DFT results

At the r2SCAN+U level, Na$_2$ThPuF$_8$ (space group I$\bar{4}$m2, no. 119) shows a shortest Th–F bond length of 2.35 Å, a shortest Na–F bond length of 2.46 Å and a shortest Pu–F bond length of 2.50 Å.
According to r²SCAN, cuprous sulfide (space group Pnma, no. 62) has an electron effective mass m* of 0.19 m_0.
At the r²SCAN level, gallium orthotantalate (space group Pnc2, no. 30) shows an energy above the convex hull of 27 meV per atom, an energy of cohesion of 6.35 eV atom⁻¹, a volumetric mass density of 8.19 g/cm3 and an E$_{form}$ (SOC) of -2.658 eV atom⁻¹.
At the r2SCAN+U level, La$_4$MgMn$_3$O$_{12}$ (space group P$\bar{1}$, no. 2) shows a shortest Mn–O bond length of 1.91 Å, a shortest Mg–O bond length of 2.05 Å and a shortest La–O bond length of 2.42 Å.
According to r²SCAN, LaMg5Ag4 (space group P4/mmm) has an intensity reflection coefficient at 450 nm of 79 %, an intensity reflection coefficient at 550 nm of 74 %, an intensity reflection coefficient at 633 nm of 75 % and an intensity reflection coefficient at 650 nm of 75 %.
At the r2SCAN+rVV10 level, SrNiC (space group P4/nmm) shows a bandwidth of hyperbolic dispersion of 0.00 eV and a mean imaginary part of the interband dielectric function from 800 to 2500 nm of 23.
At the HSE06 level, Rb2HgF6 (space group Fm-3m) shows a theoretical band gap of 2.4 eV.
At the r²SCAN level, Ti$_3$WCu$_2$ (space group P4/mmm, no. 123) (remark: metallic, and in good metals electrons carry most of the heat) shows a B/G of 2.90, a speed of longitudinal sound waves of 5.08 km/s, a shear wave velocity of 2.47 km/s, a Debye velocity of 2.77 km/s, a T$_{Debye}$ of 335 K and a κ$_L$,min of 0.92 W m-1 K-1.
At the r²SCAN level, Hf3SnC (space group Cmcm) shows a modulus of rigidity of 83.1 GPa, a Young modulus of 209 GPa, a transverse contraction ratio of 0.26, a volumetric mass density of 12.2 g/cm3, a bulk modulus −V(∂P/∂V) of 140 GPa and a universal anisotropy of 0.77.
According to r²SCAN, Ac$_3$Ni$_2$AlO$_9$ (space group P$\bar{3}$m1, no. 164) has a Curie temperature (Tc) of 394 K, a mean-field estimate of the ordering temperature of 861 K, a paramagnetic Curie–Weiss temperature of 861 K and a bandwidth of spin-wave excitations of 1040 meV.
According to r2SCAN+rVV10, KMo3S3 (space group P63/m) has an intensity reflection coefficient at 450 nm of 44 %, an intensity reflection coefficient at 550 nm of 36 %, an intensity reflection coefficient at 633 nm of 34 % and an intensity reflection coefficient at 650 nm of 34 %.
At the r²SCAN level, YZn$_4$Ga$_2$ (space group Cmmm, no. 65) shows a plasma energy ħω_p of 5.96 eV, a root-mean-square Fermi velocity of 9.20 ×10⁵ m/s, a ρ$_0$ × λ of 13.5 ×10⁻¹⁶ Ω m², a lowest Drude plasma frequency of 5.85 eV, a maximum Drude plasma frequency of 6.09 eV and a ρ$_{0λ}$ along the best axis of 12.8 ×10⁻¹⁶ Ω m².
According to r²SCAN, Al2S3 (space group Cc) has a dE_g/dP of -85.4 meV/GPa, a theoretical dE_g/d ln V of 3.25 eV, a theoretical volume deformation potential of the minimum direct band gap of 3.25 eV and a bulk modulus −V(∂P/∂V) of 38.1 GPa.
According to r²SCAN, Hf$_6$TaSn (space group Pm$\bar{3}$, no. 200) has an ε′(633 nm) of -6.8 and a dielectric loss factor ε″ at 633 nm wavelength of 20.
At the r2SCAN with spin–orbit coupling level, TiSn$_6$F$_{16}$ (space group C2/c, no. 15) shows a VB spin splitting of 0.00 meV, a valence-band spin-splitting constant of 0.00 eV Å, a conduction-electron spin splitting of 0.00 meV and a linear spin-splitting coefficient of the conduction band of 0.00 eV Å.
At the r2SCAN+rVV10 level, YbY$_2$Se$_4$ (space group Pnma, no. 62) shows an average Bader charge of Yb of 1.56 e, an average Bader charge of Y of 1.95 e and an average Bader charge of Se of -1.36 e.
According to r²SCAN, ZrRhPdPt (space group Pmmm) has a density of states at the Fermi level with spin-orbit coupling of 0.83 per eV per atom.
At the r²SCAN level, CaLa$_2$Au$_8$ (space group C2/m, no. 12) shows an unscreened free-carrier plasma energy ħω_p of 3.43 eV, a lowest principal unscreened plasma frequency of 2.89 eV, a lowest volume plasmon energy E$_p$ of 10.74 eV, a quasi-static Q$_{LSPR}$ (−ε$_1$/ε$_2$) at 633 nm of 0.53, a solar absorptance at zero transmittance of 39 % and a visible light transmittance of a 10 nm film of 36 %.
According to r²SCAN, Ti$_2$Mo$_4$Al$_3$C$_3$ (space group C2/c, no. 15) has a mean Bader basin volume V$_{Bader}$ of Ti of 9.6 Å³, a mean Bader basin volume V$_{Bader}$ of Mo of 16.1 Å³, a mean Bader basin volume V$_{Bader}$ of Al of 15.4 Å³ and a mean Bader basin volume V$_{Bader}$ of C of 9.9 Å³.
At the r²SCAN level, Ca$_8$RhIn$_2$ (space group C2/m, no. 12) shows an imaginary part of the dielectric constant due to interband transitions at 3 eV of 6.0 and an imaginary part of the dielectric constant due to interband transitions at 5 eV of 3.6.
According to r²SCAN, Sr2ZrIrO6 (space group P21/c) has a magnetisation μ$_{0M}$ of 0.089 T and a spin polarization P at the Fermi energy of -100 %.
According to r²SCAN, Pd$_5$InAl$_4$ (space group P4/mmm, no. 123) has an E$_f$ of -0.8 eV atom⁻¹.
At the r²SCAN level, La2MgIr3Sn4 (space group P-4m2) shows a n(La 5d) per atom summed over filled states of 2.1, a centre of gravity of the occupied La 5d states with respect to the Fermi energy of -2.26 eV, a n(La 4f) per atom summed over filled states of 0.2, a centre of gravity of the occupied La 4f states with respect to the Fermi energy of -1.63 eV, a n(Ir 5d) per atom summed over filled states of 8.2 and a centre of gravity of the occupied Ir 5d states with respect to the Fermi energy of -2.38 eV.
At the r²SCAN level, LaPdCu2 (space group Cmcm) shows an unscreened free-carrier plasma energy ħω_p of 3.90 eV, a lowest principal unscreened plasma frequency of 2.82 eV, a lowest volume plasmon energy E$_p$ of 11.87 eV, a quasi-static Q$_{LSPR}$ (−ε$_1$/ε$_2$) at 633 nm of 0.18, a solar absorptance at zero transmittance of 41 % and a visible light transmittance of a 10 nm film of 29 %.